Simulation summary

Task: estimate the LDA (VWN) result for FePtSe (P-3m1) (with the lattice vectors of FeNiSe).
Answer: net magnetic moment 0.89 μB per atom

Q: What does HSE06 hybrid DFT give for TaCo2In (P4/mmm)?
A: The net magnetic moment is 0.57 μB per atom.

Task: estimate the DFT (PBEsol) result for PtCo3Ni (R3m) (uniaxial [010] strain of -0.75%).
Answer: net magnetic moment 1.22 μB per atom

Task: estimate the HSE06 hybrid DFT result for CoS2O7 (P-1).
Answer: net magnetic moment 0.30 μB per atom

Q: What does LDA (VWN) give for Fe3GaN (Cmcm)?
A: The net magnetic moment is 0.97 μB per atom.

Task: estimate the BEEF-vdW result for LiCr2IO6 (R3).
Answer: net magnetic moment 0.00 μB per atom

Q: What does DFT (PBEsol) give for Hf2Ir2Co2InGa (I-4)?
A: The net magnetic moment is 0.24 μB per atom.

Q: What does DFT (PBEsol) give for NbRuO4 (Cmmm) (with the lattice vectors of NbGeO4)?
A: The net magnetic moment is 0.14 μB per atom.

Task: estimate the r2SCAN meta-GGA result for Yb2Eu2Bi2O (I4/mmm) (under biaxial strain of +3% in the (001) plane) (remark: 4f moments left out).
Answer: net magnetic moment 2.00 μB per atom

Task: estimate the HSE03 result for Mn2GeAl (P4/mmm).
Answer: net magnetic moment 1.52 μB per atom

Q: What does DFT (PBEsol) give for Cr2SnC (R3m)?
A: The net magnetic moment is 0.46 μB per atom.

Q: What does r2SCAN meta-GGA give for Ti2Co3Ni2Al3 (P4mm) (at 2 GPa)?
A: The net magnetic moment is 0.30 μB per atom.

Q: What does SCAN+rVV10 give for triiron aluminide (Fm-3m) (under biaxial strain of -2% in the (111) plane)?
A: The net magnetic moment is 1.79 μB per atom.
As measured, unstrained Fe3Al (Fm-3m) has a saturation moment per atom of 1.3 μB.

Task: estimate the DFT (PBEsol) result for Fe9Al2Zn (P-3m1).
Answer: net magnetic moment 1.69 μB per atom

Task: estimate the DFT-LDA result for FeCoIn (P3m1).
Answer: net magnetic moment 0.98 μB per atom

Task: estimate the DFT (PBEsol) result for rutile vanadium(IV) oxide (uudd state).
Answer: net magnetic moment 0.00 μB per atom

Q: What does DFT (PBEsol) give for CrTi2HfN4 (R3m) (external pressure of 6 GPa)?
A: The net magnetic moment is 0.25 μB per atom.

Q: What does SOGGA give for Zn3PrBi2 (P-3m1) (under biaxial strain of +3.6% in the (0001) plane)?
A: The net magnetic moment is 0.41 μB per atom.

Q: What does r2SCAN meta-GGA give for Co4PtNi4 (I4/mmm) (uniaxial [100] strain of -1.2%)?
A: The net magnetic moment is 1.18 μB per atom.

Q: What does DFT (PBEsol) give for WFe6Ir (P4/mmm)?
A: The net magnetic moment is 1.65 μB per atom.

Q: What does r2SCAN meta-GGA give for VCrFe4Pt18 (I4/mmm) (-2.4% biaxial strain in the (001) plane) (remark: not the ground state)?
A: The net magnetic moment is 0.99 μB per atom.

Task: estimate the DFT (PBEsol) result for Cr2AgCu (P4/mmm).
Answer: net magnetic moment 0.00 μB per atom

Task: estimate the r2SCAN meta-GGA result for MoTe2F (R-3m) (on the lattice of CrTe2F).
Answer: net magnetic moment 0.52 μB per atom

Q: What does r2SCAN meta-GGA give for Sr3Ru2O7 (I4/mmm) (+1% biaxial strain in the (110) plane)?
A: The net magnetic moment is 0.34 μB per atom.